Calculated properties

HSE12s+SOC run on Ge5Si [P21, No. 4] finished: calculated electronic band gap = 1.0 eV
SOGGA run on RuLi3 [P63/mmc, No. 194] finished: net magnetic moment μ = 0.2 μB per atom
PET-OMat-S+D3(BJ) (machine-learned potential) run on Cd4SeS2Te [Pm, No. 6] finished: transverse acoustic velocity vT in polycrystalline form = 1.589 km/s, θD from the mean sound velocity = 175.3 K
PBEsol run on BaLuB2O6 [R-3] (remark: without LO-TO splitting) finished: ω_max(Γ) = 1236 cm⁻¹